| crystal | space group | theory | remark | total magnetic moment per atom [μB per atom] |
|---|---|---|---|---|
| orthorhombic Na2FeS2 | Ibam | DFT (r2SCAN) | - | 0.00 |
| SrZnSbH | Pmn21 | hybrid DFT (HSE06) | - | 0.00 |
| WReB4 | Pmma | DFT (r2SCAN) | - | 0.00 |
| rhombohedral Y2Co15Cu2 | R-3m | DFT (r2SCAN) | - | 1.33 |
| rhombohedral Cs2TiW3O12 | R-3m | DFT (r2SCAN) | - | 0.00 |
| monoclinic CaCd2Fe(SO4)4 | Pm | DFT (r2SCAN) | the magnetic order is undecided | 0.17 |
| cubic magnesium selenide | I-43m | r2SCAN+rVV10 | - | 0.00 |
| monoclinic PtSnBr8 | P2 | vdW-DF-cx | - | 0.00 |